First-principles data

compound & symmetry & case & functional & remark & result & observed \\
\hline
chalcopyrite AgGaSe2 & I-42d & - & r2SCAN & - & a-axis length 6.015 angstrom; c 11.00 angstrom & a = 5.96 Å \\
Ba$_{2}$F$_{2}$BrI & P4mm, no. 99 & - & SevenNet-l3i5 (machine-learned potential) & - & atomic volume 28.9 Å³ per atom & - \\
GaAl5 & C2/m & (100) surface, 12.0 Å film & PBE+rVV10L & - & E$_{vac}$ − E$_{F}$ 4.25 eV & - \\
Hg$_{2}$SSe & P6$_{3}$mc, no. 186 & (10$\bar{1}$0) slab, 11.3 Å thin film & HSE06 & - & conduction band minimum below the vacuum level 5.01 eV & - \\
Mn2CoO3 & Immm & (001) surface, 4.5 Å film & PBE & doubtful: it includes the strain energy of another functional's geometry & E$_{surf}$ 1.48 J m-2 & - \\
AgCuAl$_{3}$ & P3m1, no. 156 & (11$\bar{2}$0) slab, 8.4 Å thin film & SCAN & doubtful & N(E) within ~0.2 eV of E$_{F}$ 0.236 states/eV per atom & - \\
Pb$_{4}$SnS$_{2}$Te$_{3}$ & C2/m, no. 12 & neutral antisite Sn on the Te sublattice (site 1 of 2), pure-element reservoirs, 30-atom supercell & PET-MAD-S 1.6 (machine-learned potential) & doubtful: the cell's symmetry or starting geometry may have kept it from a lower structure & ΔE$_{f}$ 1.94 eV & - \\
W$_{6}$Mo & R$\bar{3}$, no. 148 & - & MACE-MPA-0 (machine-learned potential) & without LO-TO splitting & highest Γ-point phonon frequency 222 cm⁻¹ & - \\